| compound | symmetry | system | method | remark | result |
|---|---|---|---|---|---|
| In4GaAsSb4 | R-3m | at 0.5 GPa | r2SCAN | - | volume change -0.794 % |
| C14 Laves phase NbFe2 | - | under +1.5% shear between [0001] and [1-100] | PET-OMat-S (machine-learned potential) | - | energy difference ΔE with respect to the unstrained lattice 0.563 meV/atom; shearing stress 0.910 GPa |
| CoNiF4 | Cmmm | - | mBJ | - | theoretical energy band gap 5.7 eV |
| ordered Mg0.5Cd0.5Te | P4/mmm | - | PBEsol | without LO-TO splitting | highest-frequency Γ mode without LO–TO splitting 169 cm⁻¹ |